| compound | symmetry | case | theory | remark | result | experiment |
|---|---|---|---|---|---|---|
| orthorhombic Al₅AsGaP₅ | Pmm2, no. 25 | - | GLLB-SC | - | electron band mass 0.33 m_0 | - |
| hafnon (hafnium silicate) | - | uniaxial [001] strain of -0.5% | DFT-HSE06 | doubtful: two programs disagree under PBEsol | minimum distance from Hf to its nearest neighbors 2.112 Å | - |
| tetragonal AlPt₄ | I4/m, no. 87 | - | LAK | doubtful: it includes the strain energy of another functional's geometry | formation energy -0.44 eV/atom | - |
| orthorhombic AgBiSb₂Te₄ | Pmmm, no. 47 | - | DFT-r2SCAN | - | ρ 7.296 g/cm³; mean NN distance 3.086 Å | - |
| B2 NiTi | Pm3̄m, no. 221 | under 16 GPa | DFT-HSE06 | - | DOS near EF (about ±0.2 eV) 0.703 states/eV per atom; avg. Fermi velocity vF 5.949 10⁵ m/s | - |
| SrBi2O6 | P-31m | - | DFT-PBEsol | - | electron band mass 0.37 m_0 | - |
| tetragonal CaGe₄LaMn₄ | P4/mmm, no. 123 | - | rev-vdW-DF2 | - | DOS near EF (about ±0.2 eV) 0.688 states/eV per atom; spin polarization around the Fermi energy -20.76 %; highest spin moment of any atom 2.029 μ_B | - |
| hexagonal LaPbZn | P6₃mc, no. 186 | - | BLYP | doubtful: it includes the strain energy of another functional's geometry | formation energy -0.38 eV/atom | - |
| cubic lead selenide | I4̄3m, no. 217 | - | evGW0@r²SCAN | - | calculated direct band gap 3.349 eV; median of the optical transition energies 5.897 eV | PbSe (rocksalt, Fm-3m): smallest direct gap 0.29 eV (300 K) |
| hexagonal SSeSnZn | P6₃mc, no. 186 | biaxially strained by +1% in the (0001) plane, cell otherwise fixed | r²SCAN+rVV10 | - | reciprocal of the direction-averaged inverse hole effective mass 0.607 m_0; strain energy per atom 1.552 meV atom⁻¹; mean in-plane stress σ∥ (positive = tensile) 1.032 GPa | - |
| orthorhombic AlAsGaP | Pmm2, no. 25 | under 3 GPa | EV93 | - | calculated direct band gap 1.892 eV | - |
| orthorhombic FeGaIr₂PdTi₂Zn | I2₁2₁2₁, no. 24 | - | DFT-HSE06 | - | DOS near EF (about ±0.4 eV) 0.323 states/eV per atom; spin polarization around the Fermi energy 11.23 %; highest spin moment of any atom 2.639 μ_B | - |
| Sc3CoGa3Ge2 | P-62m | +1.5% uniaxial strain along [1-100], other dimensions held | DFT (LDA) | - | DOS near EF (about ±0.2 eV) 0.343 states/eV per atom | - |
| beta-boron trioxide | Cmc2₁, no. 36 | - | DD-PBE0 | - | calculated direct band gap 12.70 eV | - |
| monoclinic C₁₄H₂₄N₂NiO₁₅P₄ | C2/c, no. 15 | under 1.5 GPa | DFT-HSE06 | - | highest spin moment of any atom 1.713 μ_B | - |
| quaternary Heusler CoMnRhSn | F4̄3m, no. 216 | - | MACE-MPA-0 (machine-learned potential) | - | formation energy -0.25 eV/atom | - |
| tetragonal Co₂Fe₅NiPt₂ | P4mm, no. 99 | - | PBEsol+DMFT | - | largest long-lived d-shell local moment in the paramagnetic state 2.549 μ_B; max. d-shell μ_inst 2.790 μ_B | - |
| hexagonal phosphorus trifluoride | P6₃, no. 173 | under 4 GPa | rev-vdW-DF2 | - | relative volume change -25.86 % | - |
| rhombohedral GeMnTe₃ | R3̄, no. 148 | AFM stacking of FM (0001) layers | DFT-HSE06 | - | highest spin moment of any atom 4.163 μ_B | - |
| trigonal Li₂PtY₃ | P3̄m1, no. 164 | using the Y₃PtZn₂ cell parameters | DFT-r2SCAN | doubtful | mean NN distance 3.002 Å | - |
| trigonal AgAuPd₂Sn₄ | P3̄m1, no. 164 | uniaxial [0001] strain of +1.5% | DFT-HSE06 | - | average volume per atom 21.5 Å³/atom | - |
| monoclinic MnSn₂Te₄ | C2/m, no. 12 | 120° spiral spin structure | DFT-PBEsol | - | net spin moment 0.00 μB/atom | - |
| orthorhombic MnPb₄ | Fmmm, no. 69 | - | DFT-PBEsol | not the ground state | highest spin moment of any atom 3.377 μ_B | - |
| WMo2Al8 | C2/m | - | PET-MAD-S 1.6 (machine-learned potential) | - | formation energy -0.31 eV/atom | - |
| monoclinic ordered GeTe₀.₅S₁.₅ | C2, no. 5 | uniaxial [010] strain of -1% | DFT-r2SCAN | - | E_onset (α = 10 μm⁻¹) 2.470 eV; reflectivity at 589 nm 26.13 %; refractive index n (λ = 589 nm) 3.091; k (589 nm) 0.021; refractive index n (λ = 193 nm) 1.978; k (193 nm) 1.558 | - |
| rhombohedral Cd₆S₅Te | R3, no. 146 | - | GW (G0W0 from r²SCAN) | - | calculated direct band gap 1.892 eV | - |
| orthorhombic CoGe₂IrTa₂ | Pmc2₁, no. 26 | - | DFT (LDA) | - | calculated band-gap energy 0.00 eV | - |
| In2SSe2 | Cc | - | optB88-vdW | - | calculated band-gap energy 0.68 eV | - |
| orthorhombic H₂OSe | Pca2₁, no. 29 | - | HSE06+BSE | - | binding energy of the lowest Q = 0 exciton 0.827 eV; index of refraction at 589 nm (excitons included) 2.229 | - |
| hexagonal FeInLa₃S₇ | P6₃, no. 173 | - | DFT (LDA) | not the ground state | highest spin moment of any atom 3.381 μ_B | - |
| tetragonal Al₂In₂PSb₃ | P4mm, no. 99 | - | DFT-r2SCAN | - | formation energy 0.02 eV/atom | - |
| cubic neptunium monotelluride | Fm3̄m, no. 225 | - | DFT (LDA) | - | average volume per atom 27.6 Å³/atom | - |